Simulation summary

* thermal ALD of RuSi on Ru/Si-terminated CsCl-type RuSi(110) from Ru(C6H6)(chd), then SiCl4, then H2, doses: 10 Pa for 2 s then 100 Pa for 10 s then 100 Pa for 10 s, with 5 s purges, chd: 1,3-cyclohexadiene: a mean-field microkinetic model on r²SCAN+rVV10//rev-vdW-DF2 (worse than guessing on published processes) (remark: this model missed its lab check; growth from the precursor alone may be false; the model has no sink for the precursor's carbon, so any that stays limits growth; some by-products' volatility is assumed; self-limited growth, off the film's composition, with solid SiC favoured) net growth per cycle of ruthenium at a deposition temperature of 400 °C 0.41 atoms/nm², net growth per cycle of silicon at a deposition temperature of 400 °C 0.62 atoms/nm²
* a free-standing (112) film of 8 cation layers cut from tetragonal (P42/nmc) HfO2, indexed on a 3.6 × 3.6 × 5.2 Å cell, bare: r²SCAN+rVV10 (remark: not checked against measurements; it may have no barrier to the lower form; only metastable) surface energy γ (mean of both faces) 2.09 J m⁻², ΔE_tot w.r.t. the bulk P21/c phase 720.0 meV per cation, ΔE above the lowest-energy configuration found for the same film 86 meV per cation, abs(E_vac(top face) − E_vac(bottom face)) 0.03 eV
* decomposition of surface-bound CH3CHO to surface-bound CH3CO and hydrogen adatom on Ir(111): harmonic transition-state theory on r²SCAN+rVV10//rev-vdW-DF2 (remark: the same calculation in rev-vdW-DF2 missed its lab check on barriers; the saddle is mainly another motion than the bond's breaking) log10 of the forward rate coefficient in s⁻¹ at 200 °C 11.2, log10 of the forward rate coefficient in s⁻¹ at 300 °C 11.5, log10 of the forward rate coefficient in s⁻¹ at 400 °C 11.7, log10(k_rev/s⁻¹) at 300 °C, per site at unit coverages 1.3, log10 of the reactive sticking probability at 300 °C 0.0
* H-covered Si(001)-2×1, reaction PH3(g) + H* → PH2* + H2(g) (exchange with a surface group; the two bonds swap partners) at a surface Ge atom next to Ge, 2.36 nm² cell: RPBE//r²SCAN+rVV10 (remark: not checked against measurements) binding energy before reaction (negative if bound) 0.21 eV, energy change on going from the separated reactants to the separated products -0.11 eV, energy change from separated reactants to products still adsorbed on the surface -0.10 eV, product desorption energy 0.00 eV
* isolated neutral Fe–Ru diatomic system, lowest electronic state found, relative to the separate atoms: scalar-relativistic r²SCAN (remark: not checked against measurements) interaction energy at a separation of 2 Å -2.404 eV
* quartz (SiO2) in #154, substitutional arsenic on the silicon site adjacent to an oxygen monovacancy (As_Si–V_O), net spin 0 μB at charge +1 and 1 μB at charge 0, in a metastable form at charge +1: r2SCAN meta-GGA (remark: such energies were too low in their lab check) Eem^vert (e⁻ capture, initial q = +1) 1.18 eV, vertical optical ionization energy, electron to the conduction band, initial charge state 0 4.78 eV, vertical emission energy for radiative hole capture at charge state 0 1.83 eV, vertical photoionization energy for hole emission from charge state +1 5.42 eV
* LiNbO3 in R3c, LiNbO3-type structure, in tension along [10-11], other stresses relaxed: r2SCAN meta-GGA (remark: the structure may change to another form before the highest stress; past the first instability in r2SCAN) length of the most stretched Li–O bond at 22.5% tensile strain 3.398 Å
* GaAs, substitutional yttrium on the gallium site (Y_Ga), neutral: HSE06 hybrid DFT (remark: from a small supercell, whose images affect the defect strongly) nearest-neighbor Y–As distance (4 As atoms) 2.70 Å, Y–As stretching force constant for the 4 nearest As neighbors 7.5 eV/Å²
* fourth transition state in the aqueous cleavage of the Si-O bond of SiF3-OAs(OH)2 (a cluster model of arsenic-doped oxide) by water, 3 further explicit waters, in pure water, associative path; at this point: Si-O breaks: B3LYP-D4/C-PCM Si–O_LG distance (LG: leaving group) 2.507 Å, magnitude of the imaginary wavenumber 43 cm⁻¹
* AlN, V_Al, charge -3, no free-carrier scattering, 1e20 defects/cm³, averaged over directions: PBEsol (partly with r²SCAN force constants) + T-matrix and Boltzmann transport (remark: the same calculation in r2SCAN missed its lab check on dopants that give free carriers; the defect's scattering is probably a little low; a lower structure may have been missed; this charge state may not be the stable one; rough, as a distortion around the defect is nearly unstable) lattice thermal conductivity (T = 300 K, boundary mean free path Λb = 20 nm) 24.5 W/mK, lattice thermal conductivity (T = 300 K, boundary mean free path Λb = 100 nm) 46.6 W/mK, lattice thermal conductivity (T = 300 K, boundary mean free path Λb = 1000 nm) 76.4 W/mK
* gas-phase reaction InMe2(OiPr) + H2O → InMe(OH)(OiPr) + CH4: CCSD(T)//PBE0-D3(BJ) (remark: not checked against measurements) reaction enthalpy change, ΔH_rxn (298 K) -52.1 kJ/mol
* electron-impact production of Cl⁺ from gaseous LuCl with neutral Lu and 2 free electrons in the final state: PBE0-D3(BJ)//ωB97X-D3(BJ) (remark: not checked against measurements; includes a large, rough spin-orbit shift; an atom's spin-orbit lowering may be too small) thermodynamic threshold energy at 0 K 18.50 eV
* a-Si3N4 with 4.3 NH2/nm² and 4.3 NH/nm², reaction [C2H2N3]* + HfCl4 → Cl* + [C2H2N3]HfCl3 at a full inhibitor layer of 1,2,4-triazole (bound by triazole + NH2* → C2H2N3* + NH3; 3.4 per nm²), less one molecule per cell,, 1.16 nm² cell: rev-vdW-DF2//r²SCAN+rVV10 (remark: not checked against measurements; its edge-sharing tetrahedra may be unusually reactive; one patch of a glass that a learned potential made; the slab has a lower form) energy change of reaction from isolated reactants to adsorbed products -0.53 eV, ΔEr for non-interacting reactants going to non-interacting products 0.15 eV
* interstitial hydrogen in amorphous indium gallium oxide (In:Ga = 3:1), mean over sites: HISS (remark: a learned potential made the glass; not checked against measurements; some of its traps are shallow in r2SCAN, and may ionise in a larger cell) E(OH beside 2 trapped e⁻) − E(hydride) at charge -1 -0.39 eV
* bare RuAl(110), surface Ru atom (bonded to 6 Al and 4 Ru, and to S of the adsorbate; 0.1 Å above the adsorbate-free surface's top heavy atom; one of 2 alike) beside adsorbed atomic S, coverage 1.00 per nm²: r²SCAN+rVV10 distance from Ru to its nearest bonded Al neighbour 2.54 Å, longest Ru–Al bond length 2.69 Å, minimum Ru–Ru bond length 2.90 Å, upper end of the Ru–Ru bond-length range 3.06 Å, Ru–S(ads) bond length 2.26 Å
* Rh(111) under a methylated silica monolayer that faces it with 4 metal-bound oxygens per Si8O12 cell, a model of a low-k dielectric: r2SCAN meta-GGA (remark: not checked against measurements; an idealized interface; one of the cells came out magnetic) energy gained as the hydroxylated monolayer bonds to the metal and releases H2 (positive if favorable) -0.063 J/m²
* gas-phase DEA reaction SnCl3(OCH2CF3) + e⁻ → SnCl2(OCH2CF3)⁻ + Cl: ωB97M-V//ωB97X-D3(BJ) (remark: not checked against measurements) thermodynamic threshold energy at 0 K -0.64 eV
* NH* → H* + N* on Si-terminated NbSi2(10-12): RPBE//rev-vdW-DF2 (remark: not checked against measurements; the surface itself rearranges) ΔrE for separately adsorbed species 0.25 eV
* Mg-doped tetragonal (P42/nmc) Hf0.5Zr0.5O2 with Mg on 3.12% of cation sites and compensating vacancies on 1.56% of O sites, clamped to the polar phase's (111) plane at -3% biaxial strain, in its own lowest orientation, one quasi-random Zr16Hf15MgO63 cell: DFT-LDA (remark: not checked against measurements; the tetragonal cell is distorted, and is tetragonal only on average) smallest pseudocubic lattice constant 5.023 Å, intermediate pseudocubic lattice constant 5.029 Å, longest pseudocubic lattice parameter 5.137 Å
* isolated neutral Sc–Ti diatomic system, lowest electronic state found, relative to the separate atoms: scalar-relativistic r²SCAN (remark: not checked against measurements) interaction energy at a separation of 0.5 Å 920.5 eV, interaction energy at a separation of 0.6 Å 537.2 eV, interaction energy at a separation of 0.7 Å 305.2 eV
* reaction Mo((CH3)3CN)2(N(CH3)2)2* → Mo((CH3)3CN)2(N(CH3)2)* + N(CH3)2* on Si-terminated tetragonal MoSi2(112) precovered with 15.7 Si per nm², 1.65 nm² cell: optB88-vdW//rev-vdW-DF2 (remark: the same calculation in rev-vdW-DF2 missed its lab check on clean surfaces' barriers; the surface itself rearranges; the layer rearranges into a lower form than its reference; the search may have missed a lower arrangement of the layer; the layer is metastable; the clean surface was searched harder than the layer; it binds differently on the clean surface) transition-state destabilisation relative to the clean surface, both energies referenced to the gas (positive = less stable) -0.20 eV
* Hf in place of one Pt atom 4.6 Å below the Pt(111) surface: BEEF-vdW on rescaled rev-vdW-DF2 geometries (remark: the same calculation in rev-vdW-DF2 missed its lab check on pure metals) formation energy of substitutional Hf on the Pt site (referenced to the elemental solids) -4.53 eV
* amorphous MoO3 with 4.1 OH per nm² (a model of molybdenum's native oxide), reaction C4H9S* → C4H8 + SH* at a full inhibitor layer of butanethiol (bound by BuSH + OH* → C4H9S* + H2O; 4.1 per nm²), 1.46 nm² cell: transition-state theory on r²SCAN+rVV10 (remark: this method missed its lab check on layers' densities and losses; may be too low, as electrons probably enter the slab's coarsely sampled conduction band; one patch of a glass that a learned potential made) Arrhenius activation energy for product desorption into the gas phase at 250 °C 0.51 eV, log10 of the pre-exponential of the product desorption step in s⁻¹ at 250 °C 16.2, decadic logarithm of the rate constant for release of the gaseous product from the surface in s⁻¹ at 250 °C 11.3
* Dy2O3 in Ia-3, interstitial W: DD-RSH-CAM (remark: a lower state may be missing; a charge may not be stable; this method missed its lab check on levels) ZPL energy for electron capture by the +4 charge state 4.03 eV, reorganisation energy λ for electron capture by a centre of charge +4 1.26 eV, mean phonon energy ħω for electron capture at q = +4 63 meV, lower-bound Huang-Rhys factor for capture of an electron by the defect with charge +4 20.0, classical barrier for nonradiative electron capture in the +4 charge state 1.52 eV, free-to-bound emission peak (radiative electron capture, initial q = +4) 2.77 eV
* In located at the Σ5 (001) twist grain boundary of fcc Cu, most stable site, one solute atom per 0.64 nm²: r2SCAN meta-GGA distance from the In solute to the nearest Cu atom 2.68 Å, net Bader charge of the In solute 0.44 e, indium solute atomic volume from Voronoi analysis 14.2 Å3
* Mg/Zr co-substituted wurtzite AlN with cation-site fractions of 16.7% Mg and 16.7% Zr, (0001) film at -1% biaxial strain, one quasi-random Al32Mg8Zr8N48 cell, single domain: r2SCAN meta-GGA (remark: the same calculation in r2SCAN+rVV10 missed its lab check) effective thin-film piezoelectric coefficient d33,f (substrate-clamped, along the surface normal) 7.72 pm/V
* the gas-phase dissociative ionization e⁻ + HfCl(NH3) → HfCl + NH3⁺ + 2 e⁻: r²SCAN-D4//ωB97X-D3(BJ) (remark: not checked against measurements) thermodynamic threshold energy at 0 K 11.12 eV
* MoP in #187, freestanding 1.58-nm-diameter nanowire oriented along the [2-1-10] direction, 44 atoms per repeat, as Mo22P22, 300 K, current along the wire: PBEsol on rescaled r²SCAN geometries (remark: not checked against measurements; functionals differ widely on its moments; the k-mesh may miscount a channel) ballistic conductance Gb 10.7 G₀, G_ballistic/A 0.430 ×10¹⁵ S/m², per-area ballistic conductance ratio (G/A)/(G/A)_bulk 0.684, CRTA conductivity divided by the bulk value at identical τ 0.315
* the gas-phase dissociative ionization e⁻ + SbCl2(OEt) → SbCl(OEt) + Cl⁺ + 2 e⁻: r²SCAN-D4//ωB97X-D3(BJ) (remark: not checked against measurements) thermodynamic threshold energy at 0 K 16.60 eV
* hydrogen-terminated Ge(110) surface, reaction SnH4(g) + H* → SnH3* + H2(g) (exchange with a surface group; the two bonds swap partners) at a surface Ge atom, 1.36 nm² cell: transition-state theory on HSE06-D3(BJ)//r²SCAN+rVV10 (remark: not checked against measurements) log10 r (r in s⁻¹ per free site), from the gas phase at 1 Torr and 300 °C -10.4, log10 r (r in s⁻¹ per free site), from the gas phase at 1 Torr and 400 °C -8.3, log10 r (r in s⁻¹ per free site), from the gas phase at 1 Torr and 500 °C -6.8, log10[k(300 °C)/s⁻¹], starting from the adsorbed state -2.9, log10[k(400 °C)/s⁻¹], starting from the adsorbed state -0.7, log10[k(500 °C)/s⁻¹], starting from the adsorbed state 1.0
* gaseous tricarbonyl(1,3-cyclohexadiene)ruthenium (Ru(chd)(CO)3), C atom (bonded to H, 2 C and Ru; C-C 1.43 to 1.51 Å, C-Ru 2.22 Å; one of 2 alike), isolated molecule: HSE06 ΔSCF on r²SCAN+rVV10 geometries (remark: its lab check passed, but lacked some of these elements) binding energy Eb of the carbon 1s level with respect to the vacuum level on a scale anchored to one measured peak 290.14 eV, C 1s XPS peak shift in binding energy, referenced to C with 4 bonded H neighbours in CH4 vapour -0.70 eV
* oxygen interstitial at the Σ75 asymmetric grain boundary (3 -4 0)/(2 -11 10) in face-centered cubic rhodium, misorientation angle 52.2°, site ranked 3 of 164 from the most stable by a learned potential, 0.92 solute atoms per nm²: r²SCAN + Landauer transport (remark: this method missed its lab check on pure metals' clean boundaries) ΔγGB (specific resistance change from the clean GB) 0.002 fΩ m², AR 0.416 fΩ m², average reflection probability R for electrons incident from the (3 -4 0) grain 49.5 %, average reflection probability R for electrons incident from the (2 -11 10) grain 48.9 %, Landauer conductance per unit area 1.183 ×10¹⁵ S/m²